Calculated properties

When the dissociation of TeO2(OH)⁻ into TeO(OH) and O⁻ in the gas phase is calculated with ωB97M-V//ωB97X-D3(BJ) (remark: not checked against measurements), the dissociation energy at 0 K is 5.00 eV.
We ran ωB97M-V//ωB97X-D3(BJ) on anion dissociation (RuCl2(OH)⁻ → RuCl(OH)⁻ + Cl, gas phase) (remark: not checked against measurements) and found that its dissociation energy at 0 K is 3.58 eV.